The (001) surface of Y2GaTe (Cmcm) (8.2 Å film) was studied in GGA-PBEsol, where its surface energy σ equals 1.14 J m-2. Within SevenNet-l3i5 (machine-learned potential), La2Rh2Au (P4/mbm) (remark: without LO-TO splitting) is found to have a highest-frequency Γ mode without LO–TO splitting of 145 cm⁻¹. The (0 1 0) face of IrPZr2 (P21/m, #11) (7.6 Å slab) was studied in rev-vdW-DF2 (remark: doubtful: it includes the strain energy of another functional's geometry), where its surface energy σ equals 2.04 J m-2. BaSrCa4O6 (C2/m) was studied in HSE (remark: doubtful: it includes the strain energy of another functional's geometry), where its energy of mixing ΔE_mix (reference states: SrCa2O3 and BaCa2O3, both in space group P-3m1) equals 7.222 meV per atom. Within GGA-PBEsol, a substitutional Y impurity at the Sc site in As2Ni4Sc (P42/mnm, #136) (1-in-4 replacement) is found to have a ΔE_sub of -0.28 eV. The (0 1 0) face of C3GeSi3Sn (Amm2, #38) (13.8 Å slab) was studied in HISS, where its calculated Eg equals 0.00 eV. Li substituting for Mg in Mg4Co (I4/m) (1 in 20) was studied in r²SCAN, where its N(E) within ~0.4 eV of EF equals 0.508 states/eV per atom. Mn substituting for Ag in Ag2HgSnSe2Te2 (C2) (1 in 8) was studied in r²SCAN, where its cell parameter a equals 13.94 Å, its lattice parameter b equals 6.312 Å, its c equals 6.291 Å, its ⟨d⟩ from the doped site to its 4 NNs equals 2.646 Å and its relative change in mean atomic volume equals 0.453 %. Within HISS, the (1 0 0) face of Cu3Ni (I4/mmm, #139) (7.1 Å slab) is found to have a calculated Eg of 0.00 eV. Experiment gives bulk Cu0.75Ni0.25 (alloy, Fm-3m) a band gap of 0 eV (metallic, no gap). Within MS-B86bl, the (0 1 0) face of AlAu4 (Cmmm, #65) (4.9 Å slab) (remark: doubtful: it includes the strain energy of another functional's geometry) is found to have a surface energy σ of 0.90 J m-2. Within PET-OMat-S (machine-learned potential), a neutral H interstitial in La3OSc (Pm-3m, #221) (35-atom simulation cell, with respect to the elemental phases) is found to have a formation energy of -0.69 eV. Within HSE, Ag3CuFr3Rb (Fmmm, #69) is found to have an E_f of 0.23 eV atom⁻¹. Within GGA-PBEsol, MoTiV2 (F-43m, #216) is found to have a N(E) within ~0.2 eV of EF of 1.764 states/eV per atom and a mean Fermi velocity ⟨vF⟩ of 3.618 10⁵ m/s. Sn substituting for Ge (site 1 of 2) in Ge3Te4 (R-3m) (1 in 12) was studied in rVV10, where its N(E) within ~0.4 eV of EF equals 0.606 states/eV per atom. Within HSE, a neutral H interstitial in Bi9CaLa2 (P4/mmm, #123) (24-atom simulation cell, with respect to the elemental phases) (remark: doubtful: it includes the strain energy of another functional's geometry) is found to have a formation energy of 1.03 eV. Within r2SCAN+SOC, Ag8GaZn2 (C2/m, #12) (remark: doubtful: it includes the strain energy of another functional's geometry) is found to have an E_f of -0.01 eV atom⁻¹. SnSi15 (P3m1) was studied in r2SCAN+SOC, where its N(E) within ~0.4 eV of EF equals 0.058 states/eV per atom. Mo2S8TaTi (P-6m2, #187) was studied in r2SCAN+rVV10, where its E_f equals -1.19 eV atom⁻¹. Within PBEsol+DMFT, FeIn5La (P4/mmm, #123) (remark: not the ground state) is found to have a largest persistent d-electron local moment in the paramagnet of 1.583 μB and a max. instantaneous d moment of 2.219 μB. A (001) film of TiNiAl2 (about 12 Å thick (on the ordered crystal's own axes), with Ge for the outermost Al) was studied in HSE, where its calculated Eg equals 0.00 eV. Within HSE, In substituting for Ga (site 2 of 4) in Ga4AlP3Sb2 (Cm) (1 in 12) is found to have a calculated largest energy gap near the Fermi level of 1.105 eV and a calculated electronic gap between occupied and empty levels of 1.105 eV. Within r²SCAN, a substitutional Ba impurity at the Y site in hexagonal H3O3Y (P63/m, #176) (1-in-4 replacement) is found to have a net μ_spin per cell of 0.947 μB and a largest local magnetic moment (spin contribution) of 0.091 μB. CaSr3Ni (Fmm2) was studied in MACE-MPA-0 (machine-learned potential), where its atomic volume equals 42.5 A^3/atom. A freestanding sheet of ordered MoTe1.25Se0.5S0.25 was studied in r²SCAN (remark: doubtful), where its ionisation energy equals 5.13 eV. Within r²SCAN, the (1 0 0) face of ordered CdSn0.5Si0.5P2 (I-4, #82) (5.8 Å slab) is found to have a calculated minimum vertical band gap of 1.289 eV. Within r²SCAN, a slab model of the (001) surface of niobium (thickness: approx. 14 Å) is found to have a work function φ of 4.62 eV. Within PBEsol+DMFT, Bi2CaRh (P4/nmm, #129) is found to have a largest persistent d-electron local moment in the paramagnet of 0.139 μB, a max. instantaneous d moment of 1.129 μB and a mass enhancement factor of 1.125. A neutral F self-interstitial in F6MgO2V2 (C2, #5) (supercell of 33 atoms) was studied in GGA-PBEsol, where its net μ_spin per cell equals 5 μB and its largest local magnetic moment (spin contribution) equals 0.766 μB. Within r²SCAN, Y6RuSb2 (P-62m) is found to have an atomic volume of 27.3 A^3/atom. Within DFT-LDA, ordered Sc0.5Al0.5N (R3m, #160) is found to have a calculated largest energy gap near the Fermi level of 2.626 eV and a calculated electronic gap between occupied and empty levels of 2.626 eV. Within GGA-PBEsol, a substitutional As impurity at the O site (site 4 of 4) in Ga4O7Sr (C2/c, #15) (1-in-14 replacement) (remark: doubtful) is found to have a calculated largest energy gap near the Fermi level of 0.643 eV. A slab model of the (10-10) surface of Ni3V (thickness of about 8 Å, with substitution of the outermost Ni by Pd) was studied in GGA-PBEsol, where its N(E) within ~0.2 eV of EF equals 0.770 states/eV per atom.